Formula & Symmetry & System & Theory & Remark & Result \\
\hline
t-phase ZrO$_{2}$ (P42/nmc) doped with 12.5% Ta (cation-site basis) and 6.25% N (anion-site basis) & - & no applied stress, one SQS realization with cell contents Zr$_{28}$Ta$_{4}$O$_{60}$N$_{4}$ & DFT (r2SCAN) & not checked against measurements & mean optical permittivity 5.30 \\
Cu & No. 225 & adsorbed O* on the (111) facet, non-reconstructed (557) vicinal, terraces 12.4 Å across bounded by close-packed type-A steps (square-faceted risers), O line density 1 per 7.6 Å of step & r2SCAN+rVV10 on rescaled PBEsol geometries & not checked against measurements & binding energy to the step (from its best terrace site to its best step site, positive if it gathers at steps) 0.22 eV; change in the step energy per length (on moving the O from the terrace to the step) -29 meV/Å; log10 of the ratio of its best step site's occupancy to its best terrace site's (dilute Boltzmann estimate at 25 °C) 3.7; log10 of the ratio of its best step site's occupancy to its best terrace site's (dilute Boltzmann estimate at 200 °C) 2.3; log10 of the ratio of its best step site's occupancy to its best terrace site's (dilute Boltzmann estimate at 400 °C) 1.6 \\
pristine ruthenium (0001) substrate & - & C atom (bonded to 3 H and C; C-C 1.51 Å) of intact adsorbed Si(OEt)4, 0.99 nm⁻² coverage & PBEsol ΔSCF on r2SCAN+rVV10 geometries & not checked against measurements; a charge-transfer final state, so the main line may lie higher & core-level C 1s binding-energy shift (relative to C bonded to 3 H and C in gaseous Si(OEt)4, after adding the adsorbate-free surface's work function) 1.34 eV \\
amorphous oxide with a metal composition of In:Ga:Zn = 2:1:3 & - & Ga atom (bonded to 4 O; to 5 O without the defect; 2.38 Å from the defect) at an O vacancy (charge 0; the missing O was bonded to 2 In, 1 Ga and 1 Zn; nearest metals In at 1.9 Å, In at 2.2 Å, Ga at 2.4 Å, Zn at 3.0 Å and Zn at 3.4 Å) & DFT (r2SCAN) & such values missed their lab check; a learned potential made the glass; includes a lasting rearrangement of the glass & quadrupole coupling C_Q of ⁷¹Ga 23.8 MHz; field-gradient asymmetry η 0.49 \\
hydroxylated (101) surface of α-cristobalite SiO$_{2}$ with 4.9 single silanol groups nm⁻² & - & etch step (*CH2)2(*O)SiF + HF(g) + H2O(g) → (*CH2)(*O)SiF2 + *CH3 + H2O(g) (HF breaking the Si-C back bond, with H2O as the proton's relay; CH2 in place of two of the site's O neighbours), in-plane supercell area: 1.63 nm2 & transition-state theory on HSE06-D3(BJ)//r2SCAN+rVV10 & r2SCAN+rVV10 missed its lab check on barriers & log10 of the rate constant of crossing the barrier in s⁻¹ (from the adsorbed state, 25 °C) -25.5; log10 of the rate constant of crossing the barrier in s⁻¹ (from the adsorbed state, 250 °C) -9.5; log10 of the rate constant of crossing the barrier in s⁻¹ (from the adsorbed state, 600 °C) -0.9 \\
Si(100)-(2×1), with one Cl on each dimer atom & - & etch step (*Ge)SiCl3 + *Ge-Cl → *Ge-*Ge + SiCl4(g) (SiCl4 leaving, with a neighbour's Cl; once the site has reacted with 2 Cl2; Ge in place of three of the site's Si neighbours), 1.18 nm² cell & r2SCAN+rVV10 & not checked against measurements; includes the strain of a crowded layer; other bonds change too & reaction energy (to the adsorbed products, before desorption) -1.22 eV \\
amorphous HfO$_{2}$ with 6.7 OH per 100 Å² of surface & - & (cyclopentadienyl)tris(dimethylamido)hafnium adsorbed on a full inhibitor layer of hexanethiol (bound by HexSH + OH* → C6H13S* + H2O; 4.2 per nm²), 1.19 nm² periodic slab model & optB88-vdW//r2SCAN+rVV10 & not checked against measurements; one patch of a glass that a learned potential made & molecular adsorption energy (negative if bound) -0.97 eV \\
reaction Co(Me-amd)2* → Co(CH3NC(CH3)NCH2)(Me-amd)* + H* on Co(0001) & - & Me-amd: N,N'-dimethylacetamidinate & harmonic transition-state theory on rev-vdW-DF2 & this method missed its lab check on barriers & log10 of the forward rate constant in s⁻¹ (200 °C) 7.4; log10 of the forward rate constant in s⁻¹ (300 °C) 8.3; log10 of the forward rate constant in s⁻¹ (400 °C) 9.0; log10 of the backward rate constant in s⁻¹ (300 °C, per site at unit coverages) 7.0; log10 of the reaction probability per collision from the gas (300 °C) 0.0 \\
gas-phase ion-pair formation e⁻ + nBuNH2 → NH2CH2CH2⁺ (rearranged) + C2H5⁻ + e⁻ & - & parent molecule: butylamine & ωB97M-V//ωB97X-D3(BJ) & not checked against measurements & thermochemical threshold energy at 0 K 9.14 eV \\
polar orthorhombic (Pca21) Hf0.5Zr0.5O2 with Nb on 12.5% of the cation sites and N on 6.25% of the anion sites & - & stress-free, one quasi-random Hf14Zr14Nb4O60N4 cell, uniform polarization reversal with the polar and spacer layers swapping roles & r2SCAN+rVV10 & not checked against measurements; another path to the same state is lower & switching barrier 95.8 meV per formula unit \\
amorphous oxide with a metal composition of In:Ga:Zn = 3:1:2 & - & O atom (neighbours Zn at 1.83 Å (which has 3 O), In at 2.09 Å (5 O), In at 2.11 Å (6 O); 2.98 Å from the defect) at an O vacancy (charge +2; the missing O was bonded to 2 In and 2 Zn; nearest metals Zn at 1.9 Å, In at 2.2 Å, In at 2.3 Å, Zn at 2.5 Å and In at 3.6 Å) & LAK on r2SCAN geometries & such values missed their lab check; a learned potential made the glass & quadrupole coupling C_Q of ¹⁷O 3.89 MHz; field-gradient asymmetry η 0.27 \\
beta-Si$_{3}$N$_{4}$ & - & migration of the Ar interstitial, path: the lowest for long-range travel along one line, charge 0 & DFT (PBEsol) & not checked against measurements & lowest principal value of the saddle's elastic dipole less the ground state's orientation average (positive if it expands the crystal) -0.8 eV; middle principal value of the saddle's elastic dipole less the ground state's orientation average (positive if it expands the crystal) 0.1 eV; highest principal value of the saddle's elastic dipole less the ground state's orientation average (positive if it expands the crystal) 0.1 eV \\
pristine (110) facet of Mo & - & ordered monolayer of the phosphonic acid C6H7O3P (R-PO(OH)2 → RPO3H* + ½ H2, R = phenyl) & r2SCAN+rVV10 on rev-vdW-DF2 geometries & this kind of calculation missed its lab check & packing density with the lowest energy per molecule (out of 3.58, 4.09 and 4.77) 4.77 molecules/nm² \\
pristine tungsten (110) substrate & - & surface W atom (bonded to 10 W, and to Al of the adsorbate; level with the adsorbate-free surface's top heavy atom; W-W 2.64 to 3.30 Å, W-adsorbate Al 2.70 Å; one of 2 alike) beside the adsorbed product of the step AlMe3 → AlMe2* + Me*, 0.88 nm⁻² coverage & PBEsol ΔSCF on r2SCAN+rVV10 geometries & its lab check passed, but had no case like this; the product may have lower forms & core-level W 4f7/2 binding energy (from the Fermi level, calibrated to one measured line) 30.95 eV; core-level W 4f7/2 binding-energy shift (relative to the substrate's own line) -0.45 eV \\
AlN & No. 186 & wurtzite, [0001] tension at a fixed hydrostatic pressure of 4 GPa, other stress components relaxed, stress and strain relative to the hydrostatic state & DFT (r2SCAN) & - & volume change (at 15% tensile strain) 11.5 %; volume change (at 17.5% tensile strain) 14.1 %; volume change (at 18.8% tensile strain) 15.5 %; volume change (at 20% tensile strain) 16.9 % \\
CuAl$_{2}$ & No. 140 & point defect H$_{i}$, additional low-lying site, H in 2-fold Al coordination, offset by 1.40 Å from the nearest unrelaxed Al position & PBEsol on rescaled r2SCAN geometries & not checked against measurements & relative energy (above r2SCAN's most stable site, which has H next to 2 Al; without zero-point energy) -0.02 eV \\